DFT results

With PBEsol, we obtain for CaGeN (P4/nmm) (+3% uniaxial strain along [001]) a lowest optical phonon at the zone centre (negative if imaginary) of 116.8 cm⁻¹.
Calculations on Pb3MoO6 (R-3) (on the lattice of Ca3MoO6) with MS1 yield a calculated smallest direct gap of 1.308 eV.
With MS2, we obtain for TaWPd6 (Cmmm) (remark: doubtful: it includes the strain energy of another functional's geometry) a formation energy of -0.3 eV/atom.
With rVV10, we obtain for h-boron nitride (P6_3/mmc) (+1.5% shear strain between [1-100] and [0001]) an energy relative to the unstrained cell of 0.049 meV/atom and a shear stress of 0.072 GPa.
Calculations on Bi2O2Te (I4/mmm) with WC yield a density of states within about 0.2 eV of the Fermi level of 0.067 states/eV per atom.
Calculations on HfZrO4 (I-4m2) (at 10 GPa) with HSE06 yield a calculated smallest direct gap of 5.812 eV.
With PBEsol+DMFT, we obtain for CoGa2Se4 (I-42m) (-0.75% biaxial strain in the (001) plane) a calculated band gap of 1.5 eV.
With HSE06, we obtain for ditantalum silicide (P-3m1) (-3% biaxial strain in the (10-10) plane) a volume of 17 Å³/atom.